Computed values

With rev-vdW-DF2//r2SCAN+rVV10, we obtain for the reaction O-H* + CrO2Cl2 → O-CrO2Cl* + HCl (first ligand exchange) on silanol-terminated SiO₂(101) in the α-cristobalite structure, α_OH = 4.9 OH/nm² (single silanols only) (1.63 nm² surface cell) (remark: not checked against measurements) an E_ads of the unreacted molecule (negative = bound) of -0.36 eV, a reaction energy from separated reactants to separated products of 0.02 eV, an E(adsorbed products) − E(separated reactants), before desorption of -0.15 eV and a ΔE_des of the gaseous product of 0.17 eV.

Calculations on the reaction GeH4(g) + H* → GeH3* + H2(g) (exchange with a surface group; the molecule's Ge atom gives one of its own H atoms to the leaving group, and takes the surface's) at a surface Ge atom on H-covered Ge(111) (1.25 nm² cell) with RPBE//r2SCAN+rVV10 (remark: not checked against measurements) yield an E_ads of the unreacted molecule (negative = bound) of 0.08 eV, a reaction energy from separated reactants to separated products of -0.20 eV, an E(adsorbed products) − E(separated reactants), before desorption of -0.19 eV and a ΔE_des of the gaseous product of -0.01 eV.